## Zn7S4Se3 (space group R3m, no. 160), R3m order with 43% unlike pairs
DFT (PBEsol) results
energy relative to the R3m ordering with 14% unlike pairs: 0.238 meV/atom